Simulation summary

When a neutral selenium monovacancy (VSe) (site 1 of 3) in ZnCr2O2Se2 (space group Cm) (28-atom supercell) is calculated with GGA-PBEsol (remark: doubtful), the maximum local spin moment is 2.873 μ_B.
When the (010) surface of HfZrO4 (space group Pmmn) (7.2 Å film) is calculated with DFT-LDA (remark: doubtful: it includes the strain energy of another functional's geometry), the surface energy σ is 1.3 J m⁻².
We ran r²SCAN on the (100) surface plane of ThPt2Si2 (space group P4/nmm) (t_film = 8.5 Å) and found that its calculated band gap is 0.0 eV.
When W substituting for Mo in LiMoC2 (space group R-3m) (1 in 7) is calculated with r²SCAN, the substitutional energy is -0.2 eV.
When a neutral C interstitial in YSc3B8 (space group P6/mmm) (24-atom cell) is calculated with GGA-PBEsol, the density of states within about 0.4 eV of the Fermi energy is 0.287 states/eV per atom.
We ran GGA-PBEsol on aluminum incorporated on the silicon sublattice (AlSi) (site 2 of 2) in Ge3Si (space group P3m1) (sublattice concentration 1/8) and found that its cell length a is 3.962 Å, its c lattice constant is 13.11 Å, its doped-site bond distance d_avg, averaged over the 4 nearest neighbours is 2.448 Å and its relative change in volume per atom is 0.527 %.
We ran MACE-MPA-0 (machine-learned potential) on Cd4SO3 (space group Pm-3m) and found that its formation enthalpy is -0.9 eV atom⁻¹.
We ran SevenNet-0 (machine-learned potential) on the (100) surface plane of TiNbO4 (space group Cmmm) (t_film = 9.9 Å) and found that its surface energy σ is 0.9 J m⁻².
When the (110) surface of SnSe2 (space group I-42d) (8.9 Å film) is calculated with HSE06@PBE, the EA is 4.6 eV. Measurements on SnSe2 (P-3m1) find an electron affinity of 5.18 eV (n-type).
When the (100) surface plane of HfNi2Si2 (space group I4/mmm) (t_film = 7.4 Å) is calculated with GGA-PBEsol, the WF is 4.8 eV.
We ran r²SCAN on a neutral sulfur monovacancy (VS) in 2H-MoS2 (+2% biaxial strain in the (0001) plane, 24-atom supercell) and found that its calculated E_gap (HOMO-LUMO) is 0.128 eV.
When the (001) surface of rock-salt BaSe (space group Fm-3m) (16.7 Å film) is calculated with r²SCAN, the nearest-neighbor distance averaged over all atoms is 3.278 Å, the vertical distance between the film's topmost and bottommost nuclei is 13.23 Å and the shortest interatomic distance is 3.250 Å.
When cobalt incorporated on the nickel sublattice (CoNi) (12-fold site) in Ni2Cu3Al5 (space group Cm) (25% Co substitution) is calculated with optB88-vdW, the density of states within about 0.4 eV of the Fermi energy is 0.321 states/eV per atom.
We ran GGA-PBEsol on SbAsTa2O8 (space group P1) and found that its average ε∞ is 5.755 and its zero-frequency electronic refractive index (directional average) is 2.399.
When arsenic incorporated on the sulfur sublattice (AsS) (site 1 of 2) in 3R-WS2 (sublattice concentration 1/24) is calculated with r2SCAN+rVV10+SOC (remark: doubtful: it includes the strain energy of another functional's geometry), the substitutional energy is 2.1 eV.
We ran vdW-DF-C09 on MoP (space group P-6m2) and found that its density of states within about 0.2 eV of the Fermi energy is 0.380 states/eV per atom and its mean Fermi velocity ⟨vF⟩ is 6.347 10⁵ m/s.
We ran DFT-LDA on ZrSnO4 (space group Cmmm) and found that its cell length a is 6.752 Å, its cell length b is 6.817 Å, its c lattice constant is 3.198 Å, its mass density is 6.181 g/cc, its nearest-neighbor distance averaged over all atoms is 2.064 Å and its average distance between Sn and its 6 nearest neighbours is 2.066 Å.
We ran GGA-PBEsol on TaNbP2 (space group Imm2) and found that its density of states within about 0.4 eV of the Fermi energy is 0.277 states/eV per atom.
When Al4P3As (space group Amm2) is calculated with GGA-PBE, the cell volume per atom is 22 Å^3/atom.
We ran GGA-PBE on the (100) surface plane of ZrTiPt2Si2 (space group Pmn21) (t_film = 7.7 Å) and found that its calculated band gap is 0.0 eV.
When the (100) surface plane of Hf3Ge2 (space group P4/mbm) (t_film = 10.7 Å) is calculated with MACE-MPA-0 (machine-learned potential), the surface energy σ is 2.0 J m⁻².
We ran r²SCAN on the (11-20) surface plane of AuCrS2 (space group R-3m) (t_film = 7.1 Å) and found that its IP is 5.6 eV.
When La2MgZn (space group P4/mmm) is calculated with PW91 (remark: doubtful: it includes the strain energy of another functional's geometry), the energy relative to the composition-weighted average of LaZn and LaMg in their Pm-3m forms is 27.77 meV/atom.
When the (010) surface plane of LuTaO4 (space group Pc) (t_film = 5.1 Å) is calculated with GGA-PBE, the IP is 7.5 eV.
We ran PBE+D3(BJ) on Bi4SeS5 (space group Pm) and found that its cell length a is 6.984 Å, its cell length b is 4.034 Å, its c lattice constant is 9.499 Å, its mass density is 6.878 g/cc, its nearest-neighbor distance averaged over all atoms is 2.786 Å and its β (conventional cell) is 104.1 degrees.
We ran r2SCAN+rVV10 on a neutral Sb vacancy (site 2 of 2) in GeSb2Te4 (space group R3m) (28-atom cell) and found that its average outward displacement of the defect's nearest neighbors is -0.048 Å and its largest host-atom relaxation distance is 0.428 Å.
We ran optB88-vdW on a two-dimensional crystal of Bi2SeTe2 (space group R3m) (2 layers thick) (remark: doubtful) and found that its IP is 5.9 eV.
We ran DFT-LDA on Sn substituting for Al (site 1 of 4) in Ta3Al5 (space group Pmmm) (20% Sn) and found that its density of states within about 0.4 eV of the Fermi energy is 0.590 states/eV per atom.
When PbCaTi2O6 (space group I-42m) is calculated with GGA-PBE, the cell volume per atom is 12 Å^3/atom.
We ran GGA-PBEsol on the (110) surface plane of YSc4N5 (space group I4/m) (t_film = 10.2 Å) and found that its calculated band gap is 0.5 eV.
We ran PBE+D3 on Cl substituting for O (site 1 of 6) in MgZn5O6 (space group P3m1) (1 in 24) (remark: doubtful: it includes the strain energy of another functional's geometry) and found that its substitutional energy is 3.0 eV.
When the (110) surface plane of cubic Li2S (t_film = 6.1 Å) is calculated with r²SCAN, the EA is 1.9 eV.